Calculated properties

| formula | space group | system | theory | remark | result |
|---|---|---|---|---|---|
| Si (silicon) | - | C-N pair (C_i–N_Si), charge +1 | DFT-r2SCAN | such values missed their lab check; one k-point can split like atoms by about 0.3 eV; the frozen core may make Si's shifts 10 to 20% too large | Si 2p E_B(defective) − E_B(pristine) in the initial-state picture for an atom 0.9 Å from the defect centre 1.98 eV; Si 2p E_B(defective) − E_B(pristine) in the initial-state picture for an atom 2.5 Å from the defect centre 1.01 eV; initial-state Si 2p BE shift vs. the perfect crystal (avg. of 2 atoms, 2.7 Å from defect center) 1.03 eV; initial-state Si 2p BE shift vs. the perfect crystal (avg. of 2 atoms, 3.0 Å from defect center) 0.94 eV; Si 2p E_B(defective) − E_B(pristine) in the initial-state picture for an atom 3.3 Å from the defect centre 0.60 eV; average initial-state Si 2p core-level shift (CLS, binding-energy scale) from pristine bulk for 2 atoms in the shell 3.8 Å from the defect center, lower in value of the shell's 2 environments 0.11 eV |
| densified form of amorphous SiO2 | - | reaction Si-O + HF → Si-F + H-O of one molecule with one Si-O bond, at the bond with the lowest transition state found | PBE0-D3(BJ) on r2SCAN+rVV10 geometries | barely checked against measurements; the glass is a bond-switching model; probably about 0.2 eV too low, to judge by coupled cluster on molecules | activation energy relative to the molecule's lowest-energy state next to the bond 0.56 eV |
| non-crystalline In–Ga–Zn oxide with [In]:[Ga]:[Zn] = 5:1:6 | - | In atom (bonded to 7 O; 3.89 Å from the defect) at an O vacancy holding two H (charge 0; as two H on metals; the missing O was bonded to 1 In and 3 Zn; nearest metals Zn at 1.9 Å, Zn at 1.9 Å, In at 2.1 Å, Zn at 2.2 Å and In at 3.6 Å) | DFT-r2SCAN | such values missed their lab check, which had only other elements; a learned potential made the glass | C_Q(¹¹⁵In) 226 MHz; quadrupole asymmetry parameter η 0.13 |
| short-circuited TiN(111)/Al0.67Sc0.33N(0001)/TiN(111) capacitor with a wurtzite film and Ti-terminated electrodes | - | 8 cation planes thick, ordered alloy with zigzag chains of the rarer cation, rock-salt TiN strained to fit the film, abrupt single-domain model | RPBE on r2SCAN+rVV10 geometries | not checked against measurements; the electrode is strained by up to 5.6% | out-of-plane electric field E_film (negative if opposed to the polarization P) 5.6 MV/cm |
| the gas-phase dissociation Si(iBu)F2 → SiF2 + iBu | - | - | r2SCAN-D4//ωB97X-D3(BJ) | not checked against measurements | bond dissociation energy D_0 1.78 eV |
| bare TiN(100) | - | reaction MoOF4 → MoOF3* + F* at a full inhibitor layer of acetic acid (bound by AcOH → C2H3O2* + ½ H2; 5.6 per nm²), 1.78 nm² cell | optB88-vdW//r2SCAN+rVV10 | not checked against measurements; from a constrained structure, not a true saddle; its electronic state is in doubt; the adsorbed precursor is ionized, so this holds only at about one per cell; the inhibitors move aside, over an unknown barrier | E_a from the adsorbed state 1.08 eV |
| RuAl (ruthenium aluminide) | Pm-3m | [001] step on the (110) surface, unreconstructed, one layer high, from the vicinal (210) surface with terraces 6.3 Å wide, second lowest-energy edge termination in PBEsol at midway chemical potentials, whose least coordinated atom is Ru with 8 neighbours, with 0.5 fewer Al atoms per period than the crystal and its terraces would have | LDA on rescaled PBEsol geometries | the same calculation in r2SCAN+rVV10 missed its lab check; the unreconstructed terrace may be unstable against steps | ledge energy per edge period with μ at the mean of its pure-element bounds 1388 meV; formation energy per unit length of step edge (chemical potentials centered between the pure-element bounds) 468.8 meV/Å; E_step per period (Ru-rich, μ_Ru = μ of pure Ru) 1074 meV; E_step per period (Al-rich, μ_Al = μ of pure Al) 1702 meV |
| aqueous conversion of [In(H3SiO4)(OH)(H2O)4]⁺ (octahedral, singlet, ligand bound by 1 O, protonated at O ×3) to [In(H3SiO4)(OH)(H2O)5]⁺ (pentagonal bipyramidal, singlet, ligand bound by 1 O, protonated at O ×3) | - | balanced by liquid water; ligand, in any protonation state: silicate | LC-ωPBE-D3(BJ)/SMD//B3LYP-D4 with no outer waters | not checked against measurements | standard-state Gibbs free energy change (25 °C) 23.1 kJ/mol |
| InF3(01-12) | - | reaction In(CH3)3* → In vacancy + In(CH3)3(g) at a top In atom (originally bonded to 6 F), 1.17 nm² cell | HSE06-D3(BJ)//r2SCAN+rVV10 | not checked against measurements; a state may be metastable | desorption energy (E_des) of the etch product 2.04 eV |
| metal-ferroelectric-metal stack of (111)-oriented Pca2_1 HfO2 and Si-terminated NiSi2(111) at zero bias | - | 6 cation planes thick, fluorite-type NiSi2 strained to fit the film, abrupt single-domain model, polarization counted from cubic fluorite | r2SCAN+rVV10 | this method missed its lab check; the electrode is strained by up to 6.5%; includes any change in the interface's bonding | change in the interfacial barrier E_C − E_F on ferroelectric switching (P away from minus toward the electrode) -0.48 eV; thick-film-scaled ΔΦ_B for electrons (P away from electrode − P toward electrode) -0.40 eV; eff. screening length -0.055 angstrom |
| AlZr | Cmcm | Al monovacancy (V_Al) | RPBE + defect scattering theory | not checked against measurements; it's magnetic in only some functionals | isotropic average of the dilute-limit defect resistivity per at.% 31.1 μΩ cm per at.% |
| the aqueous cleavage of the Si-H bond of Si(OH)-H on an edge of a ten-atom cage cut from silicon and capped with H, as on a (100) face (a cluster model of silicon) by water | - | 3 further explicit waters, in pure water, associative path | PBE0-D3(BJ)/SMD//B3LYP-D4 | this method missed its lab check; in ωB97M-V/SMD it lies below a neighboring minimum, so is no barrier from that side | relative Gibbs free energy of TS1 (Si-O bond forming and 2 H transfers, 25 °C, separated reactants set to zero) 76.4 kJ/mol |